DFT results

Within LAK on r2SCAN geometries, an O atom (neighbours Zn at 1.92 Å (which has 4 O), Zn at 1.97 Å (5 O), Zn at 2.07 Å (5 O), In at 2.13 Å (5 O); 2.47 Å from the defect) at interstitial H (charge 0; as H on metal; nearest metals Zn at 1.8 Å, Ga at 2.0 Å, Zn at 2.7 Å, In at 3.1 Å and Ga at 3.1 Å) in amorphous InGaZnO4 (cooled at 270 K/ps) (remark: a learned potential made the glass; the structure isn't a minimum in HSE06; this form is never the stable one in HSE06) is found to have a s-channel spin population in the atom's projector augmented-wave sphere of 0.003 electrons and a np↑ − np↓ within the atomic PAW sphere of 0.079 electrons.